The reaction Ru(acac)2(CO)2 → Ru(acac)2(CO)* + CO* (Ru(acac)2(CO)2 = bis(acetylacetonato)dicarbonylruthenium) at a full inhibitor layer of butanethiol (bound by BuSH → C4H9S* + ½ H2; 5.7 per nm²), less one molecule per cell, on bare ruthenium(0001) (1.57 nm² surface unit cell, gas-phase pressure of 10 Pa) was studied in transition-state theory on rev-vdW-DF2//r2SCAN+rVV10 (remark: not checked against measurements; a higher saddle may lie on the way; a product has no bond to the surface, and might desorb; from a constrained structure, not a true saddle; other bonds change too; the inhibitors move aside, over an unknown barrier; with estimated vibrations), where its log10(k_rev/s⁻¹) at 250 °C equals 8.1.
Within transition-state theory on ωB97M-V//r2SCAN+rVV10, the reaction Ru(tmm)(CO)3 → Ru(tmm)(CO)2* + CO (Ru(tmm)(CO)3 = tricarbonyl(trimethylenemethane)ruthenium) on clean, unfunctionalized surface of amorphous HfO₂ (1.19 nm² surface unit cell, gas-phase pressure of 10 Pa) (remark: r2SCAN+rVV10 missed its lab check on sticking probabilities; one patch of a glass that a learned potential made) is found to have a log10(k_rev/s⁻¹) at 250 °C of 2.8 and a log10 of the reaction probability at 250 °C of -7.0.
The reaction Mo(CO)6 → Mo(CO)5* + CO* at a full inhibitor layer of butanethiol (bound by BuSH → C4H9S* + ½ H2; 5.9 per nm²) on bare molybdenum(110) (1.54 nm² surface unit cell, gas-phase pressure of 10 Pa) was studied in transition-state theory on optB88-vdW//r2SCAN+rVV10 (remark: not checked against measurements; a higher saddle may lie on the way; from a constrained structure, not a true saddle; other bonds change too; the inhibitors move aside, over an unknown barrier; the top is only an upper limit; the top may be a constrained point on the way into the layer; with estimated vibrations), where its log10(k_rev/s⁻¹) at 250 °C equals -8.6.
Within transition-state theory on optB88-vdW//r2SCAN+rVV10, the reaction Mo(CO)6 → Mo(CO)5* + CO* at a full inhibitor layer of 2,2,6,6-tetramethyl-3,5-heptanedione (enol) (bound by Hthd → C11H19O2* + ½ H2; 1.7 per nm²) on TiN(100) (clean surface) (1.78 nm² surface unit cell, gas-phase pressure of 10 Pa) (remark: not checked against measurements; an unconfirmed saddle; with estimated vibrations) is found to have a log10(k_rev/s⁻¹) at 250 °C of 10.3.
The reaction HfCp(NMe2)3 → C11H22HfN3* + H* (by C-H scission; HfCp(NMe2)3 = (cyclopentadienyl)tris(dimethylamido)hafnium) at a full inhibitor layer of thiophene (bound by thiophene → C4H3S* + ½ H2; 4.7 per nm²), less one molecule per cell, on bare copper(111) (1.48 nm² surface unit cell, gas-phase pressure of 10 Pa) was studied in transition-state theory on rev-vdW-DF2//r2SCAN+rVV10 (remark: not checked against measurements; a product has no bond to the surface, and might desorb; with estimated vibrations), where its log10(k_rev/s⁻¹) at 250 °C equals 11.1.
The reaction C3H7O* + H2O → iPrOH + OH* at a full inhibitor layer of isopropanol (bound by iPrOH → C3H7O* + ½ H2; 4.0 per nm²) on bare tungsten(110) (1.48 nm² surface unit cell, gas-phase pressure of 10 Pa) was studied in transition-state theory on rev-vdW-DF2//r2SCAN+rVV10 (remark: r2SCAN+rVV10 missed its lab check on layers' densities and losses; the top comes before the co-reactant splits), where its log10(k_rev/s⁻¹) at 250 °C equals 11.2 and its log10 of the reaction probability at 250 °C equals -4.3.
Within transition-state theory on rev-vdW-DF2//r2SCAN+rVV10, the reaction Ru(acac)3 → C15H20O6Ru* + H* (by C-H scission; Ru(acac)3 = tris(acetylacetonato)ruthenium) on bare TiSi₂(001) in the C54 phase (1.57 nm² surface unit cell, gas-phase pressure of 10 Pa) (remark: this method missed its lab check on sticking probabilities; crowded by its periodic images; other bonds change too; the slab has a lower form) is found to have a log10(k_rev/s⁻¹) at 250 °C of 12.2 and a log10 of the reaction probability at 250 °C of 0.0.
The reaction MoCl5 → MoCl5* (between the inhibitors) at a full inhibitor layer of ethanol (bound by EtOH → C2H5O* + ½ H2; 5.4 per nm²) on bare Co(0001) (1.47 nm² cell, gas at 10 Pa) was studied in transition-state theory on r2SCAN+rVV10 (remark: not checked against measurements; from a constrained structure, not a true saddle; the inhibitors move aside, over an unknown barrier; the top may be a constrained point on the way into the layer; with estimated vibrations), where its log10(k_rev/s⁻¹) at 400 °C equals 3.7.